DFT results

Q: What does r2SCAN+U give for zinc cobaltite [Fd3̄m]?
A: The elastic tensor component C11 is 320 GPa, the elastic tensor component C12 is 184 GPa and the elastic tensor component C44 is 117 GPa.

Q: What does r²SCAN give for CaGa₂NiRu [I4̄m2]?
A: The elastic tensor component C11 is 145 GPa, the elastic tensor component C12 is 61.8 GPa, the elastic tensor component C13 is 69.8 GPa, the elastic tensor component C33 is 134 GPa, the elastic tensor component C44 is 39.4 GPa and the elastic tensor component C66 is 54.5 GPa.

Q: What does r²SCAN give for Ag₄AuIn [C2/m]?
A: The elastic tensor component C11 is 139 GPa, the elastic tensor component C12 is 92.3 GPa, the elastic tensor component C13 is 78.5 GPa, the elastic tensor component C22 is 122 GPa, the elastic tensor component C23 is 95.3 GPa and the elastic tensor component C33 is 145 GPa.

Q: What does r2SCAN+U give for F₆MoSc [Fm3̄m]?
A: The elastic tensor component C11 is 266 GPa, the elastic tensor component C12 is 18.1 GPa and the elastic tensor component C44 is 13.4 GPa.

Task: estimate the r²SCAN result for H₇Na₅O₁₈Se₄ [P1̄].
Answer: elastic tensor component C44 16.0 GPa, elastic tensor component C55 20.5 GPa, elastic tensor component C66 15.0 GPa, elastic tensor component C14 0.7 GPa, elastic tensor component C15 2.0 GPa and elastic tensor component C16 -1.1 GPa

Task: estimate the r²SCAN result for Au₄Sn₂Sr₃ [C2/m].
Answer: elastic tensor component C11 78.1 GPa, elastic tensor component C12 52.0 GPa, elastic tensor component C13 37.4 GPa, elastic tensor component C22 106 GPa, elastic tensor component C23 42.8 GPa and elastic tensor component C33 82.1 GPa

Q: What does r²SCAN give for Hf4ZnAl [C2/m]?
A: The elastic tensor component C44 is 64.9 GPa, the elastic tensor component C55 is 90.9 GPa, the elastic tensor component C66 is 114 GPa, the elastic tensor component C15 is -44.9 GPa, the elastic tensor component C25 is 8.6 GPa and the elastic tensor component C35 is 35.5 GPa.

Q: What does r2SCAN+rVV10 give for BiBr₄Te₂ [P1̄]?
A: The elastic tensor component C44 is 5.8 GPa, the elastic tensor component C55 is 6.3 GPa, the elastic tensor component C66 is 6.7 GPa, the elastic tensor component C14 is 0.7 GPa, the elastic tensor component C15 is 2.8 GPa and the elastic tensor component C16 is 0.8 GPa.